First-principles data

LDA + Kubo-Greenwood on PBEsol geometries run on cubic ZrN (Fm-3m), randomly distributed substitutional Ti on Zr sites, 2.9 per 100 lattice sites, or 6% of the Zr sites, atoms at rest, averaged over directions finished: ρ_res = 1.3 μΩ cm, specific residual resistivity of the defects ρ_0/c = 0.45 μΩ cm per % of sites